Computed values

## tetragonal Na4Mg4Pb3 (space group I-4m2)
r²SCAN results
density: 4.72 g/cm³
cohesive energy: 1.97 eV/atom
states at Fermi level: 0.104 per eV per atom

## monoclinic KNiAl2(PO4)3·2H2O (space group C2/c)
r2SCAN+U results
density: 2.88 g/cm³
energy above competing phases: -4 meV/atom
expt.: KNi(H2O)2Al2(PO4)3 (monoclinic): density = 2.865 g/cm³ (single crystal, calculated from X-ray cell)

## Rh7IrAl8 (space group Pm-3m)
r²SCAN results
net magnetic moment: 0.0 μB/atom

## monoclinic barium zirconium borate (BaZr(BO3)2) (space group P21/m)
r²SCAN results
bulk modulus: 93 GPa

## rhombohedral Li2Sc3AsS4 (space group R-3m)
r²SCAN results
density: 2.93 g/cm³
energy above competing phases: 77 meV/atom
cohesive energy: 4.85 eV/atom
states at Fermi level: 0.15 per eV per atom

## Cu4O2(SeO4)F2 (space group C2)
r2SCAN+U results
bulk modulus: 56 GPa

## monoclinic BaMgSn2Se6 (space group C2/c)
r2SCAN+rVV10 results
volume: 29 Å³/atom

## monoclinic Rb5K4Pt2C4I5 (space group C2/m)
HSE06 results
calculated band gap: 1.7 eV

## FrDy2AlO5 (space group P212121)
r²SCAN results
density: 8.18 g/cm³
energy above competing phases: 202 meV/atom

## monoclinic Lu2RuO5 (space group C2/m)
r²SCAN results
calculated band gap: 0.1 eV

## tetragonal Mg2TiVN4 (space group I-4m2)
PBEsol results
net magnetic moment: 0.0 μB/atom

## Ga2SbAs3 (space group P3m1)
r2SCAN+rVV10 results
formation energy: -0.2 eV/atom

## trigonal HgBeSe2 (space group P3121)
r2SCAN+rVV10 results
net magnetic moment: 0.0 μB/atom

## monoclinic ScS2 (space group P2)
r2SCAN+rVV10 results
formation energy: -1.8 eV/atom

## trigonal sodium ferrite (NaFeO2) (space group P31c)
r²SCAN results
bulk modulus: 41 GPa

## orthorhombic Au2RuO5 (space group Amm2)
r²SCAN results
volume: 14 Å³/atom

## WMoO4 (space group Cmmm)
r2SCAN+U results
net moment per magnetic atom with spins free to turn: 2.00 μB

## FeCo2B (space group Cmcm)
r²SCAN results
formation energy: -0.2 eV/atom

## orthorhombic Na3AgPdPtSe4 (space group Pmn21)
r2SCAN+rVV10 results
net magnetic moment: 0.0 μB/atom

## rhombohedral TiSi2N4 (space group R-3m)
r²SCAN results
volume: 10 Å³/atom

## Ni4CoGeO8 (space group F-43m)
HSE06 results
volume: 10 Å³/atom

## Ta17CrC9 (space group P3m1)
r²SCAN results
bulk modulus: 261 GPa

## cubic Ba2CuSbO6 (space group Fm-3m)
r2SCAN+U results
shear modulus: 78 GPa
Young's modulus: 196 GPa

## BiOF (space group R3)
r²SCAN results
electronic permittivity by r2SCAN: 3.44